Computed values

DFT-HSE06 predicts that AgTiTe3 (space group P21/m) has a calculated electronic band gap of 0.0 eV.
DFT-r2SCAN predicts that MgZr2F10 (space group C2/c) has an electron effective mass mn* (density of states) of 7.8 mₑ, a 300 K effective density of conduction-band states NC of 5.4e+20 cm⁻³, an energy offset of the second conduction band from the first of 0.00 eV, a hole effective mass of 27 mₑ, a valence-band density-of-states effective mass of 22 mₑ and a valence-band effective DOS at 300 K of 2.7e+21 cm⁻³.